DFT results

We ran r²SCAN with semicore states on an O atom (bonded to 1 In and 2 Ga at 1.84 to 2.11 Å) (the lower in coupling of 2 such) in In-Ga-Zn oxide (amorphous, 2:3:1 metal atomic ratio) (sample 6, generated by quenching, no defect introduced) (remark: such values missed their lab check; a learned potential made the glass) and found that its ¹⁷O quadrupolar coupling constant C_Q is 4.22 MHz.